Crystal  Space group  Method  Result  experiment
FeLiO8W2  C2/c, No. 15  r²SCAN+U  volumetric mass density 7.11 g/cm3; decomposition energy ΔEd (compound minus competing phases) -20 meV/atom  density = 7.15 g/cm³ (X-ray density)
AsMnPt  P4/nmm, No. 129  PBE  net spin moment 1.32 Bohr magnetons per atom  -